When the formation of AlCl* and acac* from Al(acac)Cl* on the Al/Ir-terminated (110) face of IrAl (acac: acetylacetonate) is calculated with rev-vdW-DF2 (remark: this method puts whole depositions too far uphill), the reaction energy (each species adsorbed separately) is 0.90 eV. We ran r²SCAN+rVV10//rev-vdW-DF2 on cyclo[C(CH)CHCHCHCH]* + * → cyclo[C(C)CHCHCHCH]* + H* over Rh(211) (remark: not checked against measurements; the slab's lower magnetic state isn't used) and found that its reaction energy (each species adsorbed separately) is -0.46 eV.